Simulation summary

In4Ir4Sr3 in I-43m by DFT-r2SCAN → CIE L* 75, CIELAB a* 1, CIELAB b* 18, C*_ab 18
Pt5Pd2Ti in Pbam by DFT-r2SCAN → CIE L* 87, CIELAB a* 0.00, CIELAB b* 2, C*_ab 2
Mo4Ta3Ti2 in P-3m1 by DFT-r2SCAN → CIE L* 79, CIELAB a* 1, CIELAB b* 1, C*_ab 1
Sn4Au2Ba3 in C2/m by DFT-r2SCAN → CIE L* 71, CIELAB a* 1, CIELAB b* 3, C*_ab 4
Y4ZrP5 in I4/mmm by DFT-r2SCAN → CIE L* 67, CIELAB a* 1, CIELAB b* 2, C*_ab 2
Y5BS4 in I4/m by DFT-r2SCAN → CIE L* 60, CIELAB a* 12, CIELAB b* 9, C*_ab 15
Zn2Pd3Li3 in R3m by DFT-r2SCAN → CIE L* 82, CIELAB a* 2, CIELAB b* 3, C*_ab 4
Sc4RuAu3 in P4/mmm by DFT-r2SCAN → CIE L* 71, CIELAB a* -1, CIELAB b* 9, C*_ab 9
Ga2Zn6La in P4/mmm by DFT-r2SCAN → CIE L* 85, CIELAB a* 2, CIELAB b* 0.00, C*_ab 2
RhCo2Nb in P4/mmm by DFT-r2SCAN → CIE L* 85, CIELAB a* 0.00, CIELAB b* -1, C*_ab 1
Ga4Ru5Ti in P4/mmm by DFT-r2SCAN → CIE L* 71, CIELAB a* -4, CIELAB b* -6, C*_ab 7
Ti2CTe in R3m by DFT-r2SCAN → CIE L* 73, CIELAB a* 0.00, CIELAB b* 3, C*_ab 3
YbPtIn in P-62m by DFT-r2SCAN → CIE L* 78, CIELAB a* 2, CIELAB b* 7, C*_ab 8
Zn3AuIr2Y3 in P-62m by DFT-r2SCAN → CIE L* 78, CIELAB a* 6, CIELAB b* -1, C*_ab 6
AuPtBaSb2 in P21/m by r2SCAN+rVV10 → CIE L* 71, CIELAB a* 0.00, CIELAB b* -3, C*_ab 3
CaLa2Cu2Zn2Si4 in Immm by DFT-r2SCAN → CIE L* 77, CIELAB a* -1, CIELAB b* 2, C*_ab 3